Simulation summary

CsRbV2N4 (F-43m), +2% strain applied along the [110] axis by PET-OMAD-S (machine-learned potential) -> E_strain 2.356 meV atom⁻¹, applied uniaxial stress (σ > 0 for tension) 2.163 GPa
Ca4AsSeSCl (I-4m2), +1% strain along the [100] axis, no transverse cell relaxation by PET-MAD-S 1.6 (machine-learned potential) -> E_strain 0.878 meV atom⁻¹, applied uniaxial stress (σ > 0 for tension) 1.071 GPa
Ti2Ge5C7 (R3m), -2.4% biaxial strain in the (0001) plane by r2SCAN meta-GGA -> E_strain 19.99 meV atom⁻¹, average of the two in-plane principal stresses (tension taken as positive) -11.33 GPa
Au3Cu (Pm-3m), (110)-plane biaxial strain: +2%, cell clamped out of plane by r2SCAN meta-GGA -> E_strain 12.05 meV atom⁻¹, average of the two in-plane principal stresses (tension taken as positive) 5.751 GPa